Calculations on HfGeSi2N4O2 (P1) with MACE-MPA-0 (machine-learned potential) yield an enthalpy of formation of -1.5 eV/atom.
With RPBE, we obtain for a sheet of BN (remark: without LO-TO splitting) an ω_max(Γ) of 1372 1/cm.
With GGA-PBEsol, we obtain for Ag3Cd (Pnnm) (-1% biaxial strain in the (100) plane) a length of lattice vector a of 5.035 Å, a b lattice parameter of 9.371 Å, a c of 2.913 Å, a ρ_calc of 10.54 g/cm^3, a mean nearest-neighbor separation of 2.875 Å and a min. Ag–1NN distance of 2.874 Å.
With HSE06@PBE, we obtain for tetragonal InGa3Al2N6 (P-4m2) (under biaxial strain of -1.5% in the (001) plane) a calculated lowest direct bandgap of 2.504 eV.
Calculations on ScTaO4 (Cmmm) with GGA-PBE yield an enthalpy of formation of -3.2 eV/atom.
With GFN1-xTB (tight binding), we obtain for trigonal In5GaN6 (P3m1) (-3% uniaxial deformation along [11-20]) a total energy per atom referenced to zero strain of 4.117 meV/atom and a uniaxial stress (tension positive) of -2.633 GPa.
Calculations on trigonal Hg2Zn6S7Se (P3m1) (+2% (11-20) biaxial strain, out-of-plane dimension fixed) with GGA-PBE yield a hole effective mass mh* harmonically averaged over directions of 0.452 m_0, a total energy per atom referenced to zero strain of 6.870 meV/atom and an average in-plane stress (σxx + σyy)/2 (tensile > 0) of 2.709 GPa.
Calculations on a two-dimensional (2D) nanosheet of carbon (+2% in-plane biaxial strain) with r²SCAN yield a total energy per atom referenced to zero strain of 26.32 meV/atom and an avg. in-plane σ2D (tension > 0) of 7.808 N/m.